Computed values

aqueous cleavage of the Sn-O bond of Sn(CH3)(OH)2-OSn(OH)2CH3 (a cluster model of a tin-oxo resist) by F⁻, 1 M etchant, 3 more waters treated explicitly, bond from the metal to the incoming group forms first by r2SCAN-D4/SMD//B3LYP-D4 (remark: this method missed its lab check; the change with temperature is unreliable; the metal has fewer neighbors than in many solids, so may react far more easily than its film; the metal may hold too few waters; ωB97M-V's barriers on metals are below measured ones; forms with a further bridge, which can be much lower, were left out) → log10 of the Eyring rate per bond in s⁻¹ (80 °C, 1 mol/L of etchant) 8.5
the aqueous cleavage of the Ti-O bond of Ti(OH)3-OTi(OH)3 (a cluster model of TiO2) by HF, 3 further explicit waters, etchant at 1 mol/L, a path on which the metal first binds the new group by ωB97M-V/C-PCM//B3LYP-D4 (remark: this method missed its lab check; the metal has fewer neighbors than in many solids, so may react far more easily than its film; the metal may hold too few waters; ωB97M-V's barriers on metals are below measured ones; forms with a further bridge, which can be much lower, were left out) → log10 of the Eyring rate per bond in s⁻¹ (25 °C, 1 mol/L of etchant) 3.2
Ge-N cleavage by aqueous HF2⁻ etchant on surface-oxidized Ge nitride (surface cluster model GeF3-NH2), 3 additional explicit H₂O, etchant at 1 mol L⁻¹, associative reaction path by ωB97M-V/C-PCM//B3LYP-D4 (remark: this method missed its lab check; the change with temperature is unreliable; another path, with a much lower barrier, may be taken instead) → log10 of the Eyring rate per bond in s⁻¹ (80 °C, 1 mol/L of etchant) 3.8
aqueous-phase Sn–N bond scission by F⁻ in the model cluster Sn(OH)3-NHSn(OH)3 for the oxidised surface of tin nitride, 1 M etchant, 3 more waters treated explicitly, bond from the metal to the incoming group forms first by LC-ωPBE-D3(BJ)/SMD//B3LYP-D4 (remark: this method missed its lab check; the change with temperature is unreliable; the metal has fewer neighbors than in many solids, so may react far more easily than its film; the metal may hold too few waters; ωB97M-V's barriers on metals are below measured ones; forms with a further bridge, which can be much lower, were left out) → log10 of the Eyring rate per bond in s⁻¹ (80 °C, 1 mol/L of etchant) 2.8